Simulation summary

compound & space group & system & functional & remark & ionization energy [eV] \\
\hline
lanthanum iron aluminum oxide LaFe$_2$AlO$_6$ & Imm2, No. 44 & (100) surface plane, 5.6 Å film & DFT-r2SCAN & - & 4.60 \\
ordered In$_{0.5}$Al$_{0.5}$Cl$_3$ & - & chlorine-site sulfur in a sheet, 1 in 24 & DFT-r2SCAN & doubtful & 7.84 \\
BaAgBiS3 & P21/m & (010) surface, 8.2 Å film & r2SCAN+D3(BJ)-ATM & - & 4.92 \\
neptunium chloride NpCl$_3$ & P6$_3$/m, No. 176 & (0001) surface plane, 10.5 Å film & DFT-PBEsol & - & 4.34 \\
barium titanium oxide BaTiO$_3$ & C2/m, No. 12 & (001) surface plane, 6.0 Å film & GAM & - & 5.38 \\
ThLi$_{2}$Br$_{6}$ & P$\bar{3}$1m, #162 & nanosheet, 2 layers & HSE06+D3(BJ) & - & 8.28 \\
lead tin sulfide Pb$_2$SnS$_3$ & - & (100)-oriented film, about 8 Å thick ({110} on the underlying cubic axes) & rVV10 & - & 4.67 \\
cesium rubidium iron fluoride Cs$_2$RbFeF$_6$ & Fm$\bar{3}$m, No. 225 & (110) surface plane, 9.7 Å film & DFT-PBEsol & - & 5.12 \\